Computed values

r²SCAN predicts that Ca3Mn2O7 [Cmc21] has a maximum altermagnetic splitting ΔE_max of 0.13 eV, an average AM spin splitting of 0.014 eV and an altermagnetic (AM) stabilisation energy ΔE = min(E_non-AM) − min(EAM) of -0.1 meV per magnetic atom.
r²SCAN+U predicts that iron orthovanadate [I4₁md, #109] has a maximum altermagnetic splitting ΔE_max of 0.62 eV, an average AM spin splitting of 0.107 eV and an altermagnetic (AM) stabilisation energy ΔE = min(E_non-AM) − min(EAM) of 26.5 meV per magnetic atom.